DFT results

According to SevenNet-0+D3(BJ) (machine-learned potential), LiBiTi2O6 (P4/mmm) (remark: without LO-TO splitting) has a highest Γ-point phonon frequency of 779 cm-1. According to PBE, MgZnSSe (P3m1) (+3% biaxial strain in the (0001) plane) has a calculated minimum direct band gap of 1.522 eV. According to PBE, Mg5Fe2Ge5 (Cmcm) has a formation energy of -0.1 eV/atom. According to PBE, Ca2SbPO6 (Fm-3m) (at 12 GPa) has a cell volume per atom of 11 Å3/atom.